Computed values

r2SCAN meta-GGA run on rhombohedral K₂CdSe₂O₆ (R3̄m, rhombohedral) finished: Vzz(K) = -0.29 ×10²¹ V/m², (Vxx − Vyy)/Vzz at the K site = 0.00, unsigned quadrupole coupling constant (QCC) of K = 0.426 MHz, highest zero-field quadrupole resonance frequency of the K nuclei = 0.213 MHz, Vzz(Cd) = -3.19 ×10²¹ V/m², (Vxx − Vyy)/Vzz at the Cd site = 0.00
r2SCAN meta-GGA run on tetragonal RuFeTaTi (P4mm, tetragonal) finished: λ at the reflectance dip = 460 nm, reflectivity at the bottom of the spectral dip = 53 %
r²SCAN+rVV10 run on monoclinic Ba₆PSe₂Br₃ (C2/m, monoclinic) finished: ΔHf = -2.08 eV atom⁻¹
r2SCAN meta-GGA run on La4Pd2Cu5 (P2/m) finished: L* = 76, a* value = 2, colour coordinate b* = 4, C* = 5
r2SCAN meta-GGA run on rhombohedral AlLiRb₂F₆ (R3̄m, rhombohedral) finished: V/N = 13.5 Å3/atom
r²SCAN+U run on orthorhombic NiHo₂BaO₅ (Immm, orthorhombic) finished: electron effective mass along [001] = 0.56 m_0, electron mass parallel to the a-axis = 0.86 m_0, effective mass of electrons along the crystallographic b axis = 0.98 m_0
r²SCAN+rVV10 shifted to the HSE06 gap run on C2H9AsN4O4S (P-1) finished: energy at which direct absorption first reaches 1 per micrometre = 4.60 eV, computed absorption onset energy minus bandgap = 0.07 eV, energy at which direct absorption first reaches 10 per micrometre = 4.64 eV, direct contribution to the absorption coefficient at 589 nm = 0.00 per μm, limiting efficiency of a 0.5-micrometre-thick solar cell based on the direct absorption spectrum = 0.0 %
r²SCAN+rVV10 run on 2H-TaTe2 (P63/mmc) finished: Vzz(Ta) = -20.1 ×10²¹ V/m², (Vxx − Vyy)/Vzz at the Ta site = 0.00, unsigned quadrupole coupling constant (QCC) of Ta = 1537 MHz, highest zero-field quadrupole resonance frequency of the Ta nuclei = 329 MHz, Vzz(Te) = -11.1 ×10²¹ V/m², (Vxx − Vyy)/Vzz at the Te site = 0.00